First-principles data

Calculations on the 99Ru Mössbauer spectrum of Nb5MnRu6 (space group Immm) with r²SCAN yield an average isomer shift relative to Ru metal of -0.02 mm/s.

Calculations on Zn2SnSe4 (space group I-42m) with r²SCAN+rVV10 yield a computed direct band gap of 1.43 eV and a computed band gap including spin-orbit coupling of 1.33 eV.

With r²SCAN, we obtain for ScHfZr2P4 (space group P2/m) a spectral position of the reflectivity minimum of 600 nm and a reflectance at the local minimum of the reflection spectrum of 34 %.

With r²SCAN+U, we obtain for Ba3FeO4 (space group R-3c) an effective mass of holes in the a–b plane of 3.0 mₑ and a hole effective mass along [001] of 32 mₑ.

Calculations on Cs2PdBr3F (space group Amm2) with r²SCAN+rVV10 yield an electron effective mass m* of 1.00 mₑ.

Calculations on HfFe5B2 (space group Immm) with r²SCAN yield a magnetic moment on the hafnium atom of -0.19 Bohr magnetons and a magnetic moment on the boron atom of -0.18 Bohr magnetons.

With r²SCAN, we obtain for Sr3Zn2Ga4 (space group P-6m2) a mean atomic volume of 26 Å³/atom.

With r²SCAN, we obtain for RhIr2 (space group Immm) a ρ × λ (worst axis) of 5.23 ×10⁻¹⁶ Ω m².